Simulation summary

formula & symmetry & case & observed & method & computed E$_g$^dir [eV] \\
\hline
In$_2$PAs & P$\bar{4}$m2, No. 115 & under biaxial strain of +1% in the (001) plane & - & hybrid DFT (HSE06) & 0.625 \\
WSeTe & P-3m1 & +2% biaxial strain in the (0001) plane & - & GLLB-SC & 1.259 \\
CoSbS & P2$_1$3, No. 198 & - & CoSbS (Pbca): band gap = 0.69 eV (thermal gap from high-temperature resistivity, Arrhenius fit of resistivity) & DFT (PBEsol) & 0.697 \\
MgCl$_2$ & Pnnm, No. 58 & - & MgCl2 (R-3m): band gap = 9.2 eV & HSEsol & 6.303 \\